Computed values

## bcc Mo Σ5 (210)[001] symmetrical tilt grain boundary with Cu impurity, optimal segregation site, A = 0.89 nm² per solute atom
r²SCAN results
shortest Cu-Mo distance from the solute: 2.49 Å
Bader charge of the Cu solute: -0.62 e
Voronoi volume of the Cu solute: 14.2 Å³

## Cu at the coincidence interface of Mo(110) with TiN(001), most stable site, one solute atom per 0.84 nm², matched at 12:10 surface cells, rotated by 26.2°, TiN strained by -1.9% and -4.1%
r²SCAN results
remark: an idealized interface, with no sites tried inside the TiN
shortest Cu-Mo distance from the solute: 2.47 Å
shortest Cu-Ti distance from the solute: 2.54 Å
shortest Cu-N distance from the solute: 3.35 Å
Bader charge of the Cu solute: -0.90 e
Voronoi volume of the Cu solute: 13.3 Å³